Calculated properties

| crystal | symmetry | system | theory | remark | result |
|---|---|---|---|---|---|
| (10-10)-oriented trigonal Cu2Pt3 surface | P-3m1 | thickness t = 4.7 Å | DFT-HSE06 | doubtful: it includes the strain energy of another functional's geometry | specific surface energy 2.10 J m-2 |
| orthorhombic ordered Hg0.5Zn0.5Se | Pmn2_1 | - | PET-MAD-S 1.6 (machine-learned potential) | - | average volume per atom 26.0 Å^3/atom |
| RhSb3S8 | R-3m | sheet, 1 layer | HSE06+D3(BJ) | doubtful | electron work function 5.25 eV |
| hexagonal Ga3Ru2Mg3 | P-62m | neutral Ru-site vacancy (V(Ru)), 24-atom host supercell, chemical potentials taken from the elemental phases | DFT-r2SCAN | - | defect formation enthalpy ΔHf 0.80 eV |
| LiRhSe2 | P-3m1 | - | DFT-r2SCAN | - | unit-cell parameter a 3.754 angstrom; unit-cell parameter c 5.891 angstrom |
| As2Te3 | - | Cl substituting for Te (3-fold site) in a sheet, 16.7% Cl | DFT (LDA) | doubtful | net magnetic moment of the simulation cell (spin only) 0.494 μ_B; largest atomic spin magnetic moment 0.075 μ_B |
| tetragonal RuCoSc2C4 | P-4m2 | - | SevenNet-0 (machine-learned potential) | - | average volume per atom 11.0 Å^3/atom |
| Mn2FeInN | P4/mmm | neutral Fe vacancy, 30-atom cell | DFT-HSE06 | - | density of states within about 0.4 eV of the Fermi energy 0.267 states/eV per atom; spin polarization around the Fermi energy -14.62 %; net magnetic moment of the simulation cell (spin only) 58.74 μ_B; largest atomic spin magnetic moment 3.720 μ_B |
| Sr2CaMg3 | - | (110) film, about 9 Å thick (on the ordered crystal's own axes), with Y for the outermost Ca | DFT-r2SCAN | - | density of states within about 0.2 eV of the Fermi energy 1.112 states/eV per atom |
| hexagonal Hf2GeSb | P6_3/mmc | neutral Ge-site vacancy (V(Ge)), supercell of 32 atoms | HISS | - | density of states within about 0.4 eV of the Fermi energy 0.383 states/eV per atom |
| La3Pt3P2 | Cmcm | (010) surface, 11.0 Å film | DFT-HSE06 | doubtful: it includes the strain energy of another functional's geometry | specific surface energy 0.96 J m-2 |
| orthorhombic TiVSi4 | F222 | - | SevenNet-l3i5 (machine-learned potential) | - | minimum optical phonon frequency ω_min at the Γ point (imaginary modes negative) 129.8 cm-1 |